Calculated properties

| crystal | symmetry | theory | calculated fundamental gap including spin–orbit effects [eV] |
|---|---|---|---|
| Pd6PtSn12 | R-3 | DFT-r2SCAN | 0.00 |
| hafnium aluminum phosphide Hf₆AlP₂ | P-62m | DFT-r2SCAN | 0.00 |
| barium ruthenium indium phosphide BaRuInP | P4/nmm | DFT-HSE06 | 0.00 |
| strontium gold scandium sulfide SrAuScS₃ | P2₁/m | DFT-HSE06 | 0.12 |
| barium lead bromide BaPb₅Br₁₂ | C2/m | r2SCAN+rVV10 | 2.22 |
| ScInO | R-3m | DFT-HSE06 | 0.00 |
| strontium platinum telluride SrPtTe | P6₃/mmc | DFT-HSE06 | 0.00 |
| La₂Cu₂Au intermetallic | C2/m | DFT-r2SCAN | 0.00 |
| scandium hafnium tantalum carbide ScHf₂TaC₄ | P2/m | DFT-HSE06 | 0.00 |
| strontium bismuth tin oxide Sr₂BiSnO₆ | P2₁/c | DFT-HSE06 | 0.00 |
| Hf₃Zr₃RhBi₂ intermetallic | P-62m | DFT-r2SCAN | 0.00 |
| Mg₆PtIn intermetallic | R-3m | DFT-r2SCAN | 0.00 |